| formula | system | theory | remark | enthalpy at 298 K with respect to the infinitely separated reactants [kJ mol⁻¹] |
|---|---|---|---|---|
| reactant complex of the gas-phase ligand exchange Ni(acac)2 + SiH(CH3)3 → NiH(acac) + Si(CH3)3(OC(CH3)(CHC(CH3)(O))) | triplet; acac: acetylacetonate | ωB97M-V//ωB97X-D3(BJ) | not checked against measurements; a ground state's spin is unsure | -29.5 |